{"formula": "Mg2InGa", "sg": "Fm-3m", "xc": "DFT-r2SCAN", "formation enthalpy [eV/atom]": -0.09}
{"formula": "Hf3VS8", "sg": "C2/m", "xc": "DFT-HSE06", "calculated lowest direct bandgap [eV]": 0.70}
{"formula": "NiTa4S8", "sg": "P63/mmc", "xc": "DFT-HSE06", "calculated band gap [eV]": 0.00}
{"formula": "Pt2GaSi2", "sg": "P63/mmc", "xc": "DFT-r2SCAN", "average Bader charge of Pt [e]": -1.73, "average Bader charge of Ga [e]": 0.71, "average Bader charge of Si [e]": 1.38}
{"formula": "Cu6AlSn", "sg": "Pmm2", "xc": "DFT-r2SCAN", "Cu 3d PDOS per atom integrated over occupied states": 9.8, "Cu 3d-band center vs. E_F (occupied states) [eV]": -3.40, "Al 3p PDOS per atom integrated over occupied states": 2.9, "Al 3p-band center vs. E_F (occupied states) [eV]": -3.81, "Sn 5s PDOS per atom integrated over occupied states": 1.5, "Sn 5s-band center vs. E_F (occupied states) [eV]": -8.25}
{"formula": "Na5Ce3O8", "sg": "R-3m, rhombohedral", "xc": "r²SCAN+U", "magnetic moment per atom [μB per atom]": 0.06}
{"formula": "Y2SbTe", "sg": "P4/mmm, tetragonal", "xc": "r²SCAN+rVV10", "shear modulus [GPa]": 39.9, "Young's modulus [GPa]": 100, "ν": 0.25, "crystallographic density D_x [g/cm^3]": 6.08, "bulk modulus of elasticity [GPa]": 68.1, "universal anisotropy": 1.7}
{"formula": "LiThPdGe2", "sg": "I-4m2", "xc": "DFT-r2SCAN", "450 nm reflectance [%]": 47, "550 nm reflectance [%]": 47, "633 nm reflectance [%]": 48, "650 nm reflectance [%]": 48}
{"formula": "Ta2V3Mn", "sg": "P63/mmc, hexagonal", "xc": "DFT-r2SCAN", "absolute value of the nuclear quadrupole coupling constant of vanadium [MHz]": 0.705, "frequency of the uppermost V NQR line [MHz]": 0.150, "principal EFG component V_zz at the Mn site [×10²¹ V/m²]": -1.51, "asymmetry parameter of the electric field gradient at Mn": 0.00, "absolute value of the nuclear quadrupole coupling constant of manganese [MHz]": 12.1, "frequency of the uppermost Mn NQR line [MHz]": 3.62}
{"formula": "Rb3AsO3S", "sg": "P21/m, monoclinic", "xc": "DFT-r2SCAN", "formation enthalpy [eV/atom]": -1.68}
{"formula": "LiTl2IrO6", "sg": "C2/m, monoclinic", "xc": "DFT-HSE06", "maximum absolute local magnetic moment on Ir (atomic-sphere integration) [μB]": 0.90, "maximum absolute local magnetic moment on O (atomic-sphere integration) [μB]": 0.14}
{"formula": "K2NiPd3F12", "sg": "P1, triclinic", "xc": "DFT-HSE06", "calculated band gap [eV]": 2.30}
{"formula": "BaSe3", "sg": "Cmcm", "xc": "r²SCAN+rVV10", "hole effective mass along the c axis [m₀]": 0.18, "hole effective mass along [100] [m₀]": 0.78, "hole eff. mass (b direction) [m₀]": 1.4}
{"formula": "RbTlS", "sg": "Pnma", "xc": "r²SCAN+rVV10", "calculated band gap [eV]": 1.91}
{"formula": "RbK2LiH4", "sg": "Cmcm, orthorhombic", "xc": "DFT-r2SCAN", "volume [Å^3/atom]": 20.6}
{"formula": "PrRh6Ge4", "sg": "P-6m2", "xc": "DFT-r2SCAN", "volume [Å^3/atom]": 15.7}